First-principles data

Calculations on Sn2MnMgO6 [R3] with PBEsol yield a maximum local spin moment of 4.200 Bohr magnetons.
Calculations on LaAuSbBi [Pmm2] with r2SCAN yield an a of 4.557 angstrom, a b-axis lattice constant of 4.560 angstrom, a lattice parameter c of 10.52 angstrom, a calculated density of 10.13 g/cm^3, an average distance from each atom to its closest neighbor of 3.074 angstrom and a smallest first-neighbour distance of bismuth of 2.973 angstrom.
Calculations on UCoGa5 [P4/mmm] (+3% uniaxial strain along [001], other dimensions held) with PBEsol+SOC yield a calculated band-gap energy of 0.0 eV. In experiments on unstrained UCoGa5 (P4/mmm), the band gap is 0 eV (a metal, no gap).
With LDA, we obtain for CuIr3 [I4/mmm] a DOS near EF (about ±0.2 eV) of 0.977 states/eV per atom and a Fermi-surface average of vF of 4.032 10⁵ m/s.